Simulation summary

Within PBE+D4, trigonal InGa2AlSe4 (No. 156) (under biaxial strain of -2% in the (0001) plane) is found to have a hole mass (harmonic mean over directions) of 0.439 m_e.
Within DFT (PBEsol), tetragonal Hf2GeSiO8 (No. 119) (fixed Hf2SnSiO8 cell) is found to have a hole mass (harmonic mean over directions) of 2.522 m_e.
monoclinic CuBiCl4 (No. 12) was studied in PBE+D3(BJ) (remark: doubtful), where its hole mass (harmonic mean over directions) equals 2.343 m_e.
Within BLYP, BiIn2GaSe6 (R3) is found to have a hole mass (harmonic mean over directions) of 0.595 m_e.
cubic HfSiO4 (No. 216) (under biaxial strain of +1% in the (111) plane) was studied in DFT (LDA) (remark: doubtful), where its hole mass (harmonic mean over directions) equals 1.929 m_e.
Within DFT (PBE), rhombohedral CdCl2 (No. 166) (remark: doubtful) is found to have a hole mass (harmonic mean over directions) of 1.311 m_e.
ZnCd2WN4 (Pc) (+0.75% biaxial strain in the (001) plane) was studied in DFT (PBEsol), where its hole mass (harmonic mean over directions) equals 1.244 m_e, its energy relative to the unstrained cell equals 0.872 meV/atom and its mean in-plane stress, positive in tension equals 1.412 GPa.
Within DFT (LDA), trigonal Mg2ZnO3 (No. 164) (+2.4% biaxial strain parallel to (0001), zero out-of-plane strain) is found to have a hole mass (harmonic mean over directions) of 1.097 m_e, an energy relative to the unstrained cell of 13.59 meV/atom and a mean in-plane stress, positive in tension of 9.812 GPa.
Within DFT (PBEsol), SrBaF4 (P4/mmm) (remark: doubtful) is found to have a hole mass (harmonic mean over directions) of 2.839 m_e.
tetragonal Ba2TiSnO6 (No. 123) (uniaxial [001] strain of +2.4%) was studied in SCAN (remark: doubtful), where its hole mass (harmonic mean over directions) equals 1.163 m_e.
Within DFT (PBEsol), tetragonal CaSrTi2O6 (No. 99) (remark: doubtful) is found to have a hole mass (harmonic mean over directions) of 1.445 m_e.
Within LAK, rhombohedral MnZn4Se5 (No. 160) is found to have a hole mass (harmonic mean over directions) of 0.527 m_e and a largest spin moment on one atom of 4.402 μB.
Within DFT (PBE), orthorhombic MgGaAlO4 (No. 74) (under biaxial strain of +2% in the (001) plane) is found to have a hole mass (harmonic mean over directions) of 1.614 m_e, an energy relative to the unstrained cell of 5.032 meV/atom and a mean in-plane stress, positive in tension of 4.014 GPa.
Within DFT (PBE), GeSi7 (P-4m2) is found to have a hole mass (harmonic mean over directions) of 0.201 m_e.
trigonal GaAl5P6 (No. 156) was studied in DFT (r2SCAN), where its hole mass (harmonic mean over directions) equals 0.358 m_e.
Within DFT (PBE), AlPb2NbO6 (Pmm2) is found to have a hole mass (harmonic mean over directions) of 0.527 m_e.
Mo4SSe7 (Cm) (-1.6% uniaxial strain along [010]) was studied in DFT (LDA), where its hole mass (harmonic mean over directions) equals 0.891 m_e.
hexagonal La2ScAlO6 (No. 187) was studied in DFT (LDA), where its hole mass (harmonic mean over directions) equals 2.124 m_e.
Mg2Cd6S3Se5 (Cm) (+2% biaxial strain in the (001) plane) was studied in DFT (PBE), where its hole mass (harmonic mean over directions) equals 0.341 m_e, its energy relative to the unstrained cell equals 4.153 meV/atom and its mean in-plane stress, positive in tension equals 1.295 GPa.
Within DFT (PBE), rhombohedral Cs4BiNbCl12 (No. 166) is found to have a hole mass (harmonic mean over directions) of 3.353 m_e.
Within GLLB-SC, tetragonal ordered Mo0.5W0.5O3 (No. 99) (remark: doubtful) is found to have a hole mass (harmonic mean over directions) of 1.867 m_e.
Within optB88-vdW, trigonal GeBi3SbTe7 (No. 156) is found to have a hole mass (harmonic mean over directions) of 0.068 m_e.
monoclinic CuAlI3Br (No. 8) was studied in optB88-vdW, where its hole mass (harmonic mean over directions) equals 0.868 m_e.
orthorhombic ScTaO4 (No. 65) was studied in DFT (PBE), where its hole mass (harmonic mean over directions) equals 2.031 m_e.